| Formula | Space group | Functional | Result |
|---|---|---|---|
| La2PdCu | P2_1/m, No. 11 | r2SCAN | mean Bader charge (La) 1.28 e; mean Bader charge (Pd) -1.51 e; mean Bader charge (Cu) -1.05 e |
| C18H16Cl2N4Pd | P-1, No. 2 | r²SCAN+rVV10 | electron effective mass 28.00 m_e |
| Ag4HfTe4 | I-42m, No. 121 | r²SCAN+rVV10 | bulk over shear modulus 3.18; longitudinal sound speed 2.97 km/s; transverse sound speed 1.40 km/s; mean sound speed 1.57 km/s; Debye temperature 151 K; minimum lattice thermal conductivity 0.33 W/(m K) |
| CaAlAs | Pnma, No. 62 | r2SCAN | states at the Fermi level per eV per atom of its element (Ca 3d) 0.049; states at the Fermi level per eV per atom of its element (Al 3p) 0.11; states at the Fermi level per eV per atom of its element (As 4s) 0.014; states at the Fermi level per eV per atom of its element (As 4p) 0.039 |
| Ac2MnNpO8 | P-1, No. 2 | r2SCAN | hole mass (at 3° from [1−10]) 3.9 m_e; hole mass (at 2° from c) 10 m_e |
| Y5SeS5 | C2/m, No. 12 | r2SCAN | elastic constant (C11) 145 GPa; elastic constant (C12) 25.4 GPa; elastic constant (C13) 49.9 GPa; elastic constant (C22) 203 GPa; elastic constant (C23) 27.0 GPa; elastic constant (C33) 152 GPa |
| NaCuZrSe2S | C2/m, No. 12 | r²SCAN shifted to the HSE06 gap | calculated onset above band gap 0.02 eV; onset of direct absorption at 10 per μm 2.25 eV; direct absorption at 589 nm 6.1 per μm; efficiency of an ideal solar cell 0.5 μm thick by direct absorption 29.5 % |
| AgGaP2O7 | P2_1/c, No. 14 | r2SCAN | hole mass (at 18° from the normal to the ab plane) 9.6 m_e; hole mass (along b) 19 m_e |